anatase TiO2/HfO2 (001) superlattice, 1 and 1 cation planes in turn, stress-free, space group C2, the ideal anatase cell's axes a ≤ b, single domain at 0 K and fixed strain by GGA-PBEsol (remark: the same calculation in r2SCAN+rVV10 missed its lab check; the cell is polar, so this may be a frozen ferroelectric's response) -> avg. static dielectric constant κ 37.5, out-of-plane static relative permittivity 23.6, total (electronic + ionic) dielectric constant along a 44.3, b-axis static dielectric constant 44.3, zero-frequency relative permittivity for E ∥ c 23.8
exchange reaction ScBr3(g) + SiH2Cl2(g) → ScBr2Cl(g) + SiH2BrCl(g) by PBE0-D3(BJ)//ωB97X-D3(BJ) (remark: not checked against measurements) -> molar reaction enthalpy ΔrH at T = 298 K 5.2 kJ/mol
diffusion of Cl along the Σ3 (112) symmetric tilt grain boundary with a [1-10] tilt axis in bcc Mo by RPBE (remark: the same calculation in r2SCAN missed its lab check) -> energy of substitutional Cl above the most favourable Cl configuration there 0.00 eV, relative stability of the Cl interstitial/interstitialcy (energy above the lowest-energy Cl state there) 1.38 eV
polar o-ZrO2 with 6.25% of the cations replaced by Ba and 3.12% of the O sites left vacant as compensation, (001) film at +2% biaxial strain, one quasi-random Zr30Ba2O62 cell by GGA-PBEsol (remark: not checked against measurements) -> average clamped static dielectric constant 33.3, εzz^S (static, z along the film normal) 37.4, tr(ε∞)/3 5.40, static dielectric constant along the long a axis at fixed strain 28.9, static dielectric constant along b at fixed strain 33.8, static dielectric constant along the polar c axis at fixed strain 37.4
O-precovered Ru(0001) (0.25 ML, hcp sites, 2×2), surface Ru atom (bonded to H, O and 9 Ru; 1.1 Å below the adsorbate-free surface's top heavy atom; one of 2 alike) beside adsorbed atomic H, coverage 0.99 per nm² by RPBE ΔSCF on r²SCAN+rVV10 geometries -> binding energy Eb of the ruthenium 3d5/2 level with respect to the Fermi energy after calibration to one experimental line 280.06 eV, binding energy offset of the ruthenium 3d5/2 photoemission peak from the substrate's own peak 0.06 eV
wurtzite GaN (space group P63mc), Ar migration by the interstitial mechanism, path: the lowest for long-range travel within one plane, charge 0 by GGA-PBEsol (remark: not checked against measurements) -> diffusion energy barrier 1.09 eV, migration volume ΔVm = ∂Em/∂P 1.4 Å3, rate of change of the diffusion barrier with equibiaxial tensile strain in the (001) plane -222 meV/%, lowest (signed) strain coefficient of the migration energy among orientations, under uniaxial tension along [100] -80 meV/%, max. dE_m/dε over orientations (uniaxial stress ∥ [100], tensile ε > 0) -64 meV/%
amorphous Si3N4 film surface with NH2 and NH site densities of 4.3 and 4.3 nm⁻², respectively, MoCl5 adsorbed on a full inhibitor layer of benzoic acid (bound by PhCOOH + NH2* → C7H5O2* + NH3; 4.3 per nm²), less one molecule per cell,, 1.16 nm² cell by transition-state theory on r²SCAN+rVV10 (remark: not checked against measurements; one patch of a glass that a learned potential made; the slab has a lower form; with estimated vibrations) -> Ea(molecular desorption, 400 °C) in the Arrhenius rate law 0.54 eV, log10 of the prefactor of molecular desorption in s⁻¹ at 400 °C 16.5, log10 of the molecular desorption rate constant in s⁻¹ at 250 °C 11.3, log10 of the molecular desorption rate constant in s⁻¹ at 400 °C 12.5
first transition state in the aqueous oxidation of the Si-H bond of Si(GeH3)2(OH)-H (a cluster model of SiGe) by HO2⁻, 3 further explicit waters, etchant at 1 mol/L, multistep oxidation; at this point: Si-O forms by B3LYP-D4/C-PCM -> r(Si–H_leaving) 1.509 Å, magnitude of the imaginary vibrational frequency 97 cm-1, incipient Si–O bond length 2.399 Å, ∠(forming bond, bond to LG) 176 °